Q: What does PBEsol give for Zr2ZnC (space group P63/mmc)?
A: The volume is 17 Å³/atom.